| compound | symmetry | case | theory | strain energy [meV atom⁻¹] | σ (uniaxial, tension positive) [GPa] |
|---|---|---|---|---|---|
| CdZnGeSe₄ | I4̄ | -2.4% uniaxial strain along [100] | PET-MAD-S 1.6+D3(BJ) (machine-learned potential) | 1.103 | -0.623 |